{"formula": "SnSi6C7", "sg": "R3m", "case": "pressurized to 4 GPa", "xc": "GFN1-xTB (tight binding)", "CBM effective mass [mₑ]": 0.75}
{"formula": "AuTeI", "sg": "P21/c", "xc": "PBE+D3(BJ)", "CBM effective mass [mₑ]": 0.70}
{"formula": "3C-SiC", "sg": "F-43m", "experiment": "electron mass 0.32 m_e (3C, conductivity)", "xc": "MS2", "CBM effective mass [mₑ]": 0.29}
{"formula": "HfZrO4", "sg": "P-4m2", "xc": "vdW-DF", "CBM effective mass [mₑ]": 0.83}